Task: estimate the r2SCAN result for a Cl–Ca defect pair (Cl_O–Ca_Zr) in m-ZrO₂ (charge -1, on the O site with 3 Zr at 2.05 to 2.16 Å, atom: Ca with 6 O at 2.21 to 2.44 Å and 1 Cl at 2.66 Å, part of the defect).
Answer: Ca Bader charge q (ground state) 1.56 e

Q: What does r2SCAN give for Ca at the Zr position in ZrN (#225)?
A: The Ca Bader charge is 1.34 e, the Ca site moment, m(Ca) is 0 μ_B, the relaxation volume is 2.9 Å^3 and the closest Ca-N contact is 2.36 Å.

Q: What does r2SCAN give for Ca migration by the vacancy mechanism in ZrB2 (P6/mmm) (on Zr's site, paired with a vacancy of Zr)?
A: The Bader charge of Ca in the lowest-energy configuration is 1.20 e, the magnetic moment of the calcium atom in the minimum-energy configuration is 0 μ_B, the defect-induced volume change upon relaxation, lowest-energy state is 0.3 Å^3, the d_min(Ca-B) in the lowest-energy configuration is 2.57 Å and the d_min(Ca-Zr) in the lowest-energy configuration is 3.16 Å.

Q: What does r2SCAN+rVV10 give for lone calcium atom on a free-standing one-layer 1H-WSe₂ membrane with a top-side Se vacancy dimer (adatom site after deposition from below)?
A: The q_Bader(Ca) is 1.47 e, the Hirshfeld moment on Ca is 0.00 μ_B, the spin moment of the whole cell (N↑ − N↓) is 0.0 μ_B, the shortest calcium–selenium distance is 2.69 Å and the shortest calcium–tungsten distance is 3.44 Å.